Calculated properties

Within LDA, rhombohedral Hf₅ZrTiN₇ (space group R3m, no. 160) is found to have a density of states within about 0.4 eV of the Fermi level of 0.323 states/eV per atom.
Sb substituting for Te (site 2 of 6) in HfZrSeTe3 (space group P3m1) (1 in 18) was studied in PBE+D3(BJ), where its density of states within about 0.4 eV of the Fermi level equals 0.328 states/eV per atom.
Within r²SCAN, a neutral vacancy on the nitrogen sublattice (VN) in trigonal WTiN₂ (space group P-3m1, no. 164) (calculated in a cell of 36 atoms) is found to have a density of states within about 0.4 eV of the Fermi level of 0.338 states/eV per atom.
Within r²SCAN, LaYRu6B4 (space group P6/mmm) is found to have a density of states within about 0.4 eV of the Fermi level of 0.669 states/eV per atom and an energy of mixing from LaRu3B2 and YRu3B2 in the P6/mmm structure of 10.70 meV/atom.
Aluminum replacing nickel (AlNi) (site 2 of 3) in monoclinic CoNi₃Si₄ (space group Pm, no. 6) (ε_biaxial = +2%, strain plane (100) in the ordered-cell basis, Al doping level 8.33%) was studied in PBEsol, where its density of states within about 0.4 eV of the Fermi level equals 0.326 states/eV per atom.
Zinc replacing aluminum (ZnAl) in rhombohedral AlBNSb (space group R3m, no. 160) (25% Zn substitution) was studied in PBE (remark: doubtful), where its density of states within about 0.4 eV of the Fermi level equals 0.107 states/eV per atom.
Within PBE, nickel replacing platinum (NiPt) (site 3 of 3) in monoclinic Pt₃PdSi₄ (space group Pm, no. 6) (ε_biaxial = +1%, strain plane (010) in the ordered-cell basis, Ni doping level 8.33%) is found to have a density of states within about 0.4 eV of the Fermi level of 0.274 states/eV per atom.
Within PBE, aluminum replacing nickel (AlNi) in cubic NiO (substitution level 1/16) (remark: not the ground state) is found to have a density of states within about 0.4 eV of the Fermi level of 0.492 states/eV per atom, a spin polarisation near the Fermi level of -27.39 %, a net spin moment of the cell of 27.48 μB and a largest spin moment on one atom of 1.506 μB.